DFT results

1. HgCd3Te4 (P-43m): HSE06+SOC undoped thermopower S at 600 K with relaxation time inversely proportional to the DOS -676 uV/K, undoped thermopower S at 900 K with relaxation time inversely proportional to the DOS -446 uV/K
2. WPt (Pmma, no. 51): PBEsol+SOC room-temperature resistivity 21.0 μΩ-cm
3. Hg$_2$ZnS$_3$ (Cmc2$_1$, no. 36), at T = 300 K: r2SCAN lattice thermal conductivity along the a axis 0.62 W m-1 K-1, lattice thermal conductivity κ$_l$ in the b direction 0.67 W m-1 K-1, κ$_L$ along c 0.99 W m-1 K-1
4. Ca2RhZrO6 (P21/c), at 600 K: r2SCAN median MFP of heat-carrying phonons 19 nm, thermal-conductivity-weighted median phonon group velocity 3.7 km s⁻¹, median lifetime of heat-carrying phonons 4.5 ps